[r2SCAN meta-GGA] antifluorite lithia(1 1 1), film 7.9 angstroms in thickness (remark: doubtful: it includes the strain energy of another functional's geometry): surface energy = 0.6 J/m2
[r²SCAN+SOC] La2Al2I (P63/mmc), (11-20) surface, 4.4 Å film (remark: doubtful: it includes the strain energy of another functional's geometry): surface energy = 0.9 J/m2
[DFT-LDA] CuCo(11-20) (P-6m2), film 4.9 angstroms in thickness: surface energy = 2.9 J/m2
[DFT (PBEsol)] CdHgTe2 (P3m1), (11-20) surface, 4.6 Å film: mean distance to the nearest neighbour = 2.732 Å, distance between the film's outermost nuclei = 2.797 Å, shortest distance between two atoms = 2.727 Å
[PET-OMat-S (machine-learned potential)] KRb2Au3Sb2 (R-3m), neutral Au vacancy, 32-atom cell, from the pure elements: formation energy = 0.8 eV
[r²SCAN+rVV10] Mo3SeS5, freestanding sheet (remark: doubtful): ionization energy = 6.2 eV
[HSE06@PBE] Al4PAs2Sb (Pmm2): calculated widest gap near the Fermi level = 1.275 eV, calculated gap between filled and empty levels = 1.275 eV
[RPBE] TiZrCSe (R3m): density of states within about 0.4 eV of the Fermi level = 0.376 states/eV per atom
[DFT (PBEsol)] SnTiHf2Pb4O12 (Imm2) (remark: doubtful: it includes the strain energy of another functional's geometry): formation energy = -2.2 eV/atom
[r2SCAN meta-GGA] Ru2ThGe2(1 0 0) (I4/mmm), film 8.5 angstroms in thickness: surface energy = 1.9 J/m2
[PBEsol+D3(BJ)] ordered In0.75Ga0.25N(0 1 0) (Cm), film 6.9 angstroms in thickness: electron affinity = 4.6 eV
[DFT (PBEsol)] NbWTe2S2, sheet: work function = 5.0 eV